First-principles data

With r²SCAN+rVV10, we obtain for IrSi2 (I4/mcm) a formation energy of -0.34 eV per atom.
With LDA, we obtain for Hf1 La1 Rh2 (P4/mmm) a formation energy of -0.74 eV per atom.
With PBEsol, we obtain for Al2 In3 P4 Sb1 (R3m) a formation energy of -0.23 eV per atom.
With rSCAN, we obtain for Sr2CaSnSe4 (P2/m) (remark: doubtful: it includes the strain energy of another functional's geometry) a formation energy of -1.82 eV per atom.
With PBEsol, we obtain for Al1 Pt4 Ti1 (Cmmm) a formation energy of -0.81 eV per atom.
Calculations on Na2In3Br2Cl3 (Cm) with BLYP yield a formation energy of -1.50 eV per atom.
Calculations on Ca2 Mg1 S3 (P-3m1) with LDA yield a formation energy of -2.24 eV per atom.
With HSE06, we obtain for B6 Hf2 Ti1 (P6/mmm) (remark: doubtful: it includes the strain energy of another functional's geometry) a formation energy of -1.11 eV per atom.